Simulation summary

## Si(100)-(2×1), with one H on each dimer atom, etch step (*Si)2(*SiH)SiF + HCl(g) → (*Si)(*SiH)SiClF + *SiH (HCl breaking the Si-Si back bond), 1.18 nm² cell
r²SCAN+rVV10 results
remark: this method missed its lab check on barriers
ΔE‡ relative to the adsorbed state: 1.32 eV
transition state energy with respect to the separated reactants: 1.06 eV
reverse barrier: 1.51 eV
Ea,overall (largest rise from any state to a later one): 1.32 eV

## interstitial O near the interface of amorphous HfO2 on amorphous In3GaZn2O8, 1.0 Å into the amorphous HfO2 from interface 1, bonded to 1 In + 2 O at charge +2, bonded to 1 Hf + 1 In + 1 Zn at charge -2
HSE06 results
remark: one site in one model; the glass itself may hold the carrier; this method missed its lab check; includes rebonding
mass-weighted structural difference between the equilibrium geometries in charge states 0 and -2: 14.7 amu^½ Å

## amorphous InGaZnO4 of low density (4.75 g/cm³), O atom (bonded to 2 In and 2 Zn; 3.12 Å from the defect) at interstitial H (charge -1; as H on metal; nearest metals In at 1.9 Å, In at 2.1 Å, In at 2.8 Å, In at 2.8 Å and Zn at 2.9 Å)
r2SCAN results
remark: not checked against measurements; a learned potential made the glass; the structure isn't a minimum in HSE06; usually not the lowest form at this charge; without the cell's charged background, about 0.2 eV higher per unit of positive charge; with the core hole its sign may differ
O 1s binding energy shift without final-state effects, relative to the O average in the defect-free film: -0.29 eV
initial-state contribution to the O 1s binding energy shift, referenced to the same atom with no defect present: -0.19 eV

## layered hexagonal (held flat) AlN with Ca on 4.17% of the cation sites and O on 4.17% of the anion sites, stress-free, one quasi-random Al46Ca2N46O2 cell
LDA results
remark: not checked against measurements
cell parameter a: 3.296 Å
c-axis lattice constant: 4.152 Å

## N dangling bond (backed by two Al and one Ga) with added H near the interface of SiO2 on the polar faces of Al0.25Ga0.75N, d = 1.0 Å into Al0.25Ga0.75N, interface 2: N-polar Al0.25Ga0.75N(000-1)/SiO2
r2SCAN results
remark: one site in one model; a lower structure may be missing; not checked against measurements
H binding energy at fixed charge state q = 0 (free-atom reference, positive = bound): 4.76 eV
hydrogen binding energy referenced to the free atom (Fermi energy at the Al0.25Ga0.75N valence-band maximum, positive if favourable): 4.76 eV
binding energy with respect to free atomic hydrogen for a mid-gap Fermi level in Al0.25Ga0.75N (positive means favourable): 4.59 eV
energy released on binding a free H atom with the Fermi level at the bottom of the Al0.25Ga0.75N conduction band: 3.14 eV

## regular O atom near the interface of an amorphous Al2O3 film on a bixbyite In2O3(001) surface, 3.0 Å into the amorphous Al2O3 from interface 1, total charge +1, reaction: O-H → H on another O, sought towards the channel's middle
HISS + transition-state theory with a kT/h prefactor results
remark: one path at one site in one model; not checked against measurements
order of magnitude, log10(k/s⁻¹), of the forward rate with zero-point vibrational energy correction at 125 °C: 10.9
order of magnitude, log10(k/s⁻¹), of the forward rate with zero-point vibrational energy correction at 400 °C: 12.0
decadic logarithm of the ZPVE-corrected rate constant of the reverse reaction in s⁻¹ at 125 °C: 4.9
decadic logarithm of the ZPVE-corrected rate constant of the reverse reaction in s⁻¹ at 400 °C: 8.4

## a free-standing (111) film of 5 cation layers cut from monoclinic (P21/c) ZrO2, with 3 HCl taken up on each face per 49 Å² cell
LDA on r²SCAN+rVV10 geometries results
remark: not checked against measurements
surface energy γ (mean of both faces, relative to the crystal and free HCl at 0 K): -0.14 J/m^2
ΔE vs. bulk m-phase (P21/c) and free HCl at 0 K: -44.7 meV per cation
adsorption energy per HCl relative to the bare film (negative if favorable): -1.711 eV

## α-Ti in P63/mmc, Re on Ti's site next to a vacancy of Ti, in the lowest form on its migration path
PBEsol results
remark: a rival form or path lies close; this method missed its lab check
relaxation volume: -11.4 Å³

## surface reaction CCHC(CHC)CHC_ads → CCHCCHC_ads + CHC_ads over Co(0001)
harmonic transition-state theory on rev-vdW-DF2 results
remark: this method missed its lab check on barriers
log10 of the forward rate coefficient in s⁻¹ at 200 °C: 2.2
log10 of the forward rate coefficient in s⁻¹ at 300 °C: 4.2
log10 of the forward rate coefficient in s⁻¹ at 400 °C: 5.6
common logarithm of the rate constant of the back reaction in s⁻¹ per site, at 300 °C and unit coverages: 4.8

## (CH3)3CN adsorbed on Mo(321), in-plane cell area 1.67 nm²
rev-vdW-DF2 results
work function at a coverage of 4.2 per nm²: 3.28 eV
mean Bader partial charge summed over each adsorbate, at 4.2 adsorbates per square nanometer: -0.92 e

## RuAl(110) surface carrying 23.9 adsorbed oxygen atoms per nm², with no adsorbates beforehand, reaction 1/2 O2(g) → O(surface), surface area of 1.00 nm² per cell
rev-vdW-DF2//r²SCAN+rVV10 results
remark: r2SCAN+rVV10 missed its lab check; a rebuilt layer, which a real surface needn't reach; r2SCAN+rVV10's magnetism here may be an artefact
cumulative average reaction energy up to this coverage, starting from zero: -3.79 eV
mean reaction energy between 16.0 nm⁻² and this coverage: -3.61 eV

## gaseous Nb(SH)4, name: tetrakis(sulfanyl)niobium
ωB97M-V//ωB97X-D3(BJ) results
remark: a ground state's spin is unsure; spin-contaminated
energy of the relaxed anion relative to the anion at the neutral geometry: -0.32 eV

## splitting of chemisorbed NbBr3 into adsorbed NbBr2 and a bromine adatom on Si-terminated NbSi2(10-12)
harmonic transition-state theory on optB88-vdW//rev-vdW-DF2 results
remark: the same calculation in rev-vdW-DF2 missed its lab check on barriers; the surface itself rearranges
log10 of the forward rate coefficient in s⁻¹ at 200 °C: 8.8
log10 of the forward rate coefficient in s⁻¹ at 300 °C: 9.5
log10 of the forward rate coefficient in s⁻¹ at 400 °C: 10.0
common logarithm of the rate constant of the back reaction in s⁻¹ per site, at 300 °C and unit coverages: 9.0

## amorphous In-Ga-Zn oxide (In:Ga:Zn = 1:1:4), O atom (of a hydroxyl; neighbours Zn at 2.02 Å (which has 4 O), Zn at 2.14 Å (3 O), In at 2.16 Å (5 O); H at 0.984 Å; 0.98 Å from the defect) at interstitial H (charge -1; as a hydroxyl; nearest metals Ga at 2.5 Å, Zn at 2.6 Å, Zn at 2.6 Å, In at 2.6 Å and Zn at 2.7 Å)
LAK ΔSCF on r²SCAN geometries results
remark: a learned potential made the glass; it may ionize in a larger cell; metals trap two of the electrons, and in HSE06 such forms are almost never as stable as charge +1; without the cell's charged background, about 0.2 eV higher per unit of positive charge
EB(O 1s) − ⟨EB(O 1s, defect-free film)⟩: 1.28 eV

## interstitial oxygen near the interface between amorphous HfO2 and the underlying amorphous SiO2, 1.8 Å into the amorphous HfO2 from interface 2, bonded to 4 Hf at charge +2, bonded to 2 Hf + 1 Si at charge -2, Fermi level at the VBM of amorphous HfO2, against O2 molecules
HISS results
remark: one site in one model; includes a wider rearrangement of the stack; the defect moves or rebonds away from this site; not converged with the cell's size; not checked against measurements
formation energy, charge state +2: -2.87 eV
formation energy, charge state +1: -0.67 eV
formation energy, charge state 0: 0.67 eV
formation energy, charge state -1: 3.49 eV

## gaseous Cu(acac)(NH3), name: (acetylacetonato)(ammine)copper
ωB97M-V//ωB97X-D3(BJ) results
energy of the relaxed cation relative to the cation at the neutral geometry: -0.50 eV